DFT results

Task: estimate the TASK on r2SCAN geometries result for hexagonal ZnO (P63mc) in which Br substitutes for 1.39% of the O (dopant concentration 5.9×10²⁰ cm⁻³) (periodic neutral impurities, r2SCAN lattice of the undoped host, spin-orbit coupling neglected) (remark: the same calculation in HSE06 missed its lab check).
Answer: E_F − E_V 2.836 eV, increase in the optical absorption threshold energy 0.863 eV, electron Drude effective mass 0.397 m0 and ω_p (unscreened) 1.43 eV

Q: What does HSE06 ΔSCF on r2SCAN geometries give for C on the O site complexed with La on the Hf site in ordered Hf0.5Zr0.5O2 [Pc, #7] (polar orthorhombic phase, Hf and Zr in alternate (001) planes, charge -1, on the O site with 2 Hf at 2.12 to 2.24 Å and 2 Zr at 2.15 to 2.26 Å, atom: O with 1 Zr at 2.02 Å, 1 Hf at 2.05 Å and 1 La at 2.29 Å, 2.3 Å from the defect) (remark: such values missed their lab check)?
A: The O 1s binding energy shift with respect to the corresponding site in the pristine bulk is -0.48 eV and the O 1s BE shift referenced to the mean over O sites in the pristine host is -0.72 eV.